Simulation summary

VTa$_{2}$TiS$_{8}$ (#10) was studied in HSE06+D3(BJ), where its mean density of states in a window of roughly ±0.4 eV centred on E$_{F}$ equals 0.196 states/eV per atom, its spin polarization P close to the Fermi level equals -2.26 % and its maximum local spin moment equals 1.731 μ_B. ZrTa3Si2C6 (P3m1) was studied in BLYP, where its mean density of states in a window of roughly ±0.4 eV centred on E$_{F}$ equals 0.275 states/eV per atom. Within EV93, Ta2Ag9Ni (P4/mmm) (remark: doubtful: a missing or small moment may come from starting with too little spin, or none) is found to have a mean density of states in a window of roughly ±0.4 eV centred on E$_{F}$ of 1.180 states/eV per atom and a maximum local spin moment of 0.003 μ_B. Within DFT (PBEsol), Cu$_{2}$LuO$_{4}$ (#88) ([001] axis strained uniaxially by -2%) is found to have a mean density of states in a window of roughly ±0.4 eV centred on E$_{F}$ of 0.396 states/eV per atom, a spin polarization P close to the Fermi level of 27.24 %, a maximum local spin moment of 0.234 μ_B, a strain energy per atom of 4.270 meV per atom and a tension-positive uniaxial stress of -6.464 GPa. Within DFT (PBEsol), Ag8CuSb3 (P3m1) (remark: doubtful) is found to have a mean density of states in a window of roughly ±0.4 eV centred on E$_{F}$ of 0.351 states/eV per atom. Within DFT (PBEsol), weberite-type Ag$_{2}$Te$_{2}$O$_{7}$ (-0.75% isotropic strain within the (001) plane) (remark: doubtful: the average over energy may be far from the value at the Fermi level itself, and can even change the other way) is found to have a mean density of states in a window of roughly ±0.4 eV centred on E$_{F}$ of 0.329 states/eV per atom. Hf2Zr2NbS10 (P3m1) was studied in r2SCAN+rVV10, where its mean density of states in a window of roughly ±0.4 eV centred on E$_{F}$ equals 0.202 states/eV per atom. Within BEEF-vdW, NbMoSe4 (R3m) is found to have a mean density of states in a window of roughly ±0.4 eV centred on E$_{F}$ of 0.401 states/eV per atom. Nb4Mo8IrRh3 (Cm) (+3% biaxial strain in the (001) plane, other dimensions held) was studied in r2SCAN+SOC, where its mean density of states in a window of roughly ±0.4 eV centred on E$_{F}$ equals 1.058 states/eV per atom. Within r2SCAN meta-GGA, RhFeBi2O8 (Cmmm) is found to have a mean density of states in a window of roughly ±0.4 eV centred on E$_{F}$ of 0.344 states/eV per atom, a spin polarization P close to the Fermi level of -19.83 % and a maximum local spin moment of 4.033 μ_B. InNi8CuSn2 (P3m1) (on the lattice of PdNi8CuSn2) was studied in vdW-DF-cx, where its mean density of states in a window of roughly ±0.4 eV centred on E$_{F}$ equals 0.843 states/eV per atom. Within DFT (PBEsol), Ni$_{8}$IrCoNb$_{2}$ (#115) ([100] axis strained uniaxially by -1.6%) is found to have a mean density of states in a window of roughly ±0.4 eV centred on E$_{F}$ of 1.083 states/eV per atom, a spin polarization P close to the Fermi level of -26.81 %, a maximum local spin moment of 1.427 μ_B, a strain energy per atom of 3.281 meV per atom and a tension-positive uniaxial stress of -5.492 GPa. RhCoRu$_{6}$Sc$_{8}$ (#65) ([010] axis strained uniaxially by +4.5%) was studied in DFT (PBEsol), where its mean density of states in a window of roughly ±0.4 eV centred on E$_{F}$ equals 0.807 states/eV per atom, its strain energy per atom equals 19.22 meV per atom and its tension-positive uniaxial stress equals 8.123 GPa. Bi$_{4}$SiS$_{4}$ (#9) was studied in vdW-DF, where its mean density of states in a window of roughly ±0.4 eV centred on E$_{F}$ equals 0.351 states/eV per atom. Within r2SCAN meta-GGA, HfGa2-type Al$_{2}$Ti (+0.75% isotropic strain within the (001) plane) is found to have a mean density of states in a window of roughly ±0.4 eV centred on E$_{F}$ of 0.419 states/eV per atom, a strain energy per atom of 1.283 meV per atom and an average in-plane stress (tensile positive) of 1.821 GPa. Within OFR2, Ru$_{2}$Nb$_{2}$GeSi (#26) is found to have a mean density of states in a window of roughly ±0.4 eV centred on E$_{F}$ of 0.664 states/eV per atom. Ni$_{2}$RuTi$_{2}$Si$_{5}$ (#107) (I4mm ordering, 56% unlike pairs) was studied in HSE06 hybrid DFT, where its mean density of states in a window of roughly ±0.4 eV centred on E$_{F}$ equals 0.342 states/eV per atom. Mo$_{6}$Nb$_{5}$Ta (#71) (+3% isotropic strain within the (100) plane) was studied in r2SCAN-L, where its mean density of states in a window of roughly ±0.4 eV centred on E$_{F}$ equals 0.756 states/eV per atom. Ru5NiSi6 (C2/m) (+1% uniaxial strain along [010]) was studied in r2SCAN meta-GGA, where its mean density of states in a window of roughly ±0.4 eV centred on E$_{F}$ equals 0.412 states/eV per atom, its strain energy per atom equals 0.722 meV per atom and its tension-positive uniaxial stress equals 2.060 GPa. Within TPSS, Ge$_{2}$BiO$_{3}$ (#12) is found to have a mean density of states in a window of roughly ±0.4 eV centred on E$_{F}$ of 0.193 states/eV per atom. Within BEEF-vdW, Nb$_{5}$Si$_{3}$ (pentaniobium trisilicide) (#140) is found to have a mean density of states in a window of roughly ±0.4 eV centred on E$_{F}$ of 0.436 states/eV per atom. Within r2SCAN meta-GGA, Pt$_{2}$MnZr (#47) (-1% isotropic strain within the (001) plane) (remark: not the ground state) is found to have a mean density of states in a window of roughly ±0.4 eV centred on E$_{F}$ of 0.728 states/eV per atom and a maximum local spin moment of 3.377 μ_B. Within r2SCAN meta-GGA, AlNi$_{6}$Hf (#38) is found to have a mean density of states in a window of roughly ±0.4 eV centred on E$_{F}$ of 0.779 states/eV per atom. In$_{5}$AsAlP$_{7}$ (#160) (-3% (0001) biaxial strain, out-of-plane dimension fixed) was studied in r2SCAN meta-GGA, where its mean density of states in a window of roughly ±0.4 eV centred on E$_{F}$ equals 0.161 states/eV per atom, its strain energy per atom equals 25.91 meV per atom and its average in-plane stress (tensile positive) equals -5.932 GPa.